Computed values

[r²SCAN] RuCoSi2 (P21), (001) surface, 9.2 Å film: density of states within about 0.2 eV of the Fermi level = 0.396 states/eV per atom, spin polarisation near the Fermi level = 9.06 %, largest spin moment on one atom = 0.611 μB
[HSE] B31 NiSi, (001) facet, thickness t = 8.3 Å: density of states within about 0.2 eV of the Fermi level = 0.295 states/eV per atom
[r2SCAN+rVV10] LaRhPtAl2 (P4/nmm): density of states within about 0.2 eV of the Fermi level = 0.510 states/eV per atom
[r²SCAN] Sc3Ir2Zn (P4/mmm), (110) surface, 6.7 Å film (remark: doubtful): density of states within about 0.2 eV of the Fermi level = 0.691 states/eV per atom
[vdW-DF2] rhombohedral Y4RuCu2Zn (No. 166): density of states within about 0.2 eV of the Fermi level = 0.692 states/eV per atom
[r²SCAN] hexagonal Ca3Pd2In3Ge (No. 189) (remark: doubtful): density of states within about 0.2 eV of the Fermi level = 0.357 states/eV per atom
[r²SCAN] MgTaPt2 (P4/mmm), (110) surface, 12.1 Å film: density of states within about 0.2 eV of the Fermi level = 0.578 states/eV per atom
[r²SCAN] tetragonal ordered Mg2.5Zn0.5Ag2 (No. 123), (101) facet, thickness t = 9.8 Å: density of states within about 0.2 eV of the Fermi level = 0.381 states/eV per atom